## the reaction SiH2OC(CH3)(CHC(CH3)(O))* → SiHOC(CH3)(CHC(CH3)(O))* + H* on Mo(111)
optB88-vdW//rev-vdW-DF2 results
remark: the same calculation in rev-vdW-DF2 missed its lab check
intrinsic activation energy of the surface step, from the adsorbed reactant: 0.24 eV

## CH3N(CH2)CH3* → N(CH3)2* + CH2* reaction on aluminum-terminated γ-TiAl(110)
r2SCAN+rVV10//rev-vdW-DF2 results
remark: the same calculation in rev-vdW-DF2 missed its lab check; the slab's lower magnetic state isn't used
intrinsic activation energy of the surface step, from the adsorbed reactant: 0.81 eV

## ligand-loss step on Al/Co-terminated CoAl(110) (Co(CH3N(CH2)CH2CH2N(CH3)CH3)Cl2* → CoCl2* + CH3N(CH2)CH2CH2N(CH3)CH3*)
RPBE//rev-vdW-DF2 results
remark: the barrier may be too low, as DFT didn't follow the whole path
intrinsic activation energy of the surface step, from the adsorbed reactant: 0.84 eV

## elementary step Al(CH3CH(CH2)CH3)3F* → Al(CH3CH(CH2)CH3)3* + F* over the Al–Rh-terminated (110) surface of RhAl
rev-vdW-DF2 results
remark: this method missed its lab check
intrinsic activation energy of the surface step, from the adsorbed reactant: 1.13 eV

## CHCHCHCHC(C)O* → CCHCHCHC(C)O* + H* on Ir(211)
rev-vdW-DF2 results
remark: this method missed its lab check
intrinsic activation energy of the surface step, from the adsorbed reactant: 0.78 eV

## the reaction CH3* → CH2* + H* on Al/Ni-terminated NiAl(110)
RPBE//rev-vdW-DF2 results
intrinsic activation energy of the surface step, from the adsorbed reactant: 0.96 eV

## the reaction CH3CH(CH3)OH* → CH3CH(CH3)O* + H* on Ru(0001)
r2SCAN+rVV10//rev-vdW-DF2 results
remark: the same calculation in rev-vdW-DF2 missed its lab check
intrinsic activation energy of the surface step, from the adsorbed reactant: 0.75 eV
transition-state energy referenced to the vapor-phase reactant: -0.36 eV

## SiFI2* → SiI2* + F* on the Si-terminated NiSi2(111) surface
optB88-vdW//rev-vdW-DF2 results
remark: the same calculation in rev-vdW-DF2 missed its lab check; a reactant or product has no intact minimum
intrinsic activation energy of the surface step, from the adsorbed reactant: 1.04 eV